DFT results

* amorphous InGaZnO4, O atom (bonded to 1 In, 1 Ga and 1 Zn; 3.01 Å from the defect) at an O vacancy holding one H (charge -1; as H on metal; the missing O was bonded to 2 In and 1 Ga; nearest metals In at 1.9 Å, In at 2.5 Å, Ga at 3.1 Å, Ga at 3.7 Å and Ga at 3.8 Å): r²SCAN (remark: such values missed their lab check; a learned potential made the glass; it may ionize in a larger cell; metals trap two of the electrons, and in HSE06 such forms are almost never as stable as charge +1) ¹⁷O quadrupolar coupling constant C_Q 5.11 MHz, electric field gradient asymmetry parameter 0.40